Simulation summary

[ωB97X-D3(BJ)] gaseous Zr(OMe)4(SMe2)⁺, doublet, cation of: (dimethyl sulfide)tetramethoxozirconium: largest O-Zr-S angle = 137 degrees
[DFT (LDA)] ZrO2:Er (Pca2₁, 6.25% cation-site substitution, 1.56% of O sites vacant for charge balance), ε = +2% (biaxial), (001) film, Zr30Er2O63 SQS supercell, uniform P reversal, spacer and polar layers trading places (remark: not checked against measurements; probably an upper bound): switching barrier = 20.0 meV per formula unit
[rev-vdW-DF2] Rh(100) with adsorbed Al(CH3)3 (remark: this method missed its lab check on binding energies): harmonic free energy of adsorption at 10 Pa (200 °C) = -0.85 eV, harmonic free energy of adsorption at 10 Pa (300 °C) = -0.55 eV, harmonic free energy of adsorption at 10 Pa (400 °C) = -0.25 eV
[RPBE//rev-vdW-DF2] the reaction SiHCl3* → SiCl3* + H* on Si-terminated Mo3Si(110) precovered with 8.9 Si per nm², 1.35 nm² cell (remark: it binds differently on the clean surface; the clean surface's value is doubtful): energy of the transition state less that on the clean surface, both relative to the gas = 0.83 eV